Computed values

| Compound | Space group | Case | observed | Theory | Remark | Surface energy γ [J/m^2] |
|---|---|---|---|---|---|---|
| hexagonal HfSiC2(11-20) slab | #186 | slab thickness = 5.0 Å | - | GGA-PBE | - | 1.62 |
| CsCl-type nickel monoaluminide(110) slab | - | slab thickness = 10.2 Å | - | GGA-PBEsol | doubtful: it includes the strain energy of another functional's geometry | 1.86 |
| trigonal CdMnTe2(11-20) slab | #164 | slab thickness = 4.1 Å | - | MACE-MPA-0 (machine-learned potential) | - | 0.03 |
| rhombohedral ordered Cd0.5Hg0.5Se0.5Te0.5(11-20) slab | #160 | slab thickness = 8.9 Å | - | GGA-PBE | doubtful: it includes the strain energy of another functional's geometry | 0.13 |
| hcp copper(0001) slab | #194 | slab thickness = 16.6 Å | Cu (Fm-3m): mean surface energy = 1.7 J/m² (approximate, solid-vapour) | SCAN | doubtful: it includes the strain energy of another functional's geometry | 1.57 |
| RuGe | Pm-3m | (110) surface, 10.6 Å film | - | GGA-PBEsol | - | 1.52 |
| orthorhombic ordered In0.2Ga0.6Al0.2As(010) slab | #44 | slab thickness = 6.1 Å | - | GGA-PBEsol | - | 0.72 |
| orthorhombic PdSeS(100) slab | #29 | slab thickness = 11.4 Å | - | optB86b-vdW | doubtful: it includes the strain energy of another functional's geometry | 0.92 |
| monoclinic Pt2Ni3(100) slab | #12 | slab thickness = 11.2 Å | - | PET-OMat-S (machine-learned potential) | - | 2.41 |
| CoAgSn2 | Pmn21 | (100) surface, 5.8 Å film | - | GGA-PBE | doubtful: it includes the strain energy of another functional's geometry | 0.76 |
| orthorhombic IrNiGe2(100) slab | #31 | slab thickness = 7.3 Å | - | GGA-PBE | - | 1.54 |
| quartz-type germanium dioxide(0001) slab | - | slab thickness = 9.6 Å | - | PBE+D3(BJ) | doubtful: it includes the strain energy of another functional's geometry | 0.69 |
| tetragonal Ca2Sb(100) slab | #139 | slab thickness = 4.7 Å | - | GGA-PBE | doubtful: it includes the strain energy of another functional's geometry | 0.64 |
| monoclinic La2NiSnO6(010) slab | #14 | slab thickness = 5.8 Å | - | CHGNet 0.3.0 (machine-learned potential) | - | 0.74 |
| orthorhombic Ag2NiSn(100) slab | #31 | slab thickness = 9.1 Å | - | PET-OMat-S (machine-learned potential) | - | 0.69 |
| rhombohedral PbSnSeTe(11-20) slab | #160 | slab thickness = 8.9 Å | - | GGA-PBE | - | 0.20 |
| wurtzite copper(I) iodide(10-10) slab | - | slab thickness = 3.7 Å | - | PET-MAD-S 1.6+D3(BJ) (machine-learned potential) | - | 0.27 |
| hcp Pb | P63/mmc | (0001) surface, 17.5 Å film | Pb (Fm-3m): mean surface energy = 0.62 J/m² (high temperature, printed temperature unit doubtful) | PET-OMat-S (machine-learned potential) | - | 0.24 |
| ThCr2Si2-type SrCo2P2(101) slab | - | slab thickness = 10.6 Å | - | GGA-PBE | doubtful: it includes the strain energy of another functional's geometry | 1.12 |
| InGa2PSb2 | I-4m2 | (100) surface, 4.3 Å film | - | PBEsol+D3(BJ) | doubtful: it includes the strain energy of another functional's geometry | 0.70 |
| tetragonal MnAu2(001) slab | #139 | slab thickness = 12.9 Å | - | GGA-PBEsol | - | 1.63 |
| hexagonal Pt2Si3(0001) slab | #194 | slab thickness = 12.1 Å | - | PET-MAD-S 1.6 (machine-learned potential) | - | 1.16 |
| Zr2TiN3 | P-3m1 | (10-10) surface, 5.5 Å film | - | GGA-PBE | doubtful: it includes the strain energy of another functional's geometry | 2.56 |
| trigonal Al2BAs3(11-20) slab | #156 | slab thickness = 3.8 Å | - | GGA-PBE | doubtful: it includes the strain energy of another functional's geometry | 0.41 |
| CoPt | C2/m | (001) surface, 8.8 Å film | - | MEAM (force field) | - | 2.47 |
| orthorhombic Cd2ZnTe3(010) slab | #44 | slab thickness = 20.2 Å | - | RPBE | - | 0.18 |
| orthorhombic indium(I) chloride(001) slab | #63 | slab thickness = 6.7 Å | - | r²SCAN | - | 0.16 |
| rhombohedral Nb2CO(10-10) slab | #166 | slab thickness = 5.5 Å | - | GGA-PBE | - | 1.93 |
| hexagonal Mo3InTe3(0001) slab | #176 | slab thickness = 9.2 Å | - | GGA-PBE | - | 0.75 |
| hexagonal AlCu(11-20) slab | #187 | slab thickness = 6.9 Å | - | EAM (force field) | - | 1.43 |
| α-gallium oxide(0001) slab | - | slab thickness = 6.8 Å | - | PBE+D3(BJ) | doubtful: it includes the strain energy of another functional's geometry | 1.23 |
| tetragonal calcium copper oxychloride(100) slab | #139 | slab thickness = 9.6 Å | - | GGA-PBEsol | - | 0.88 |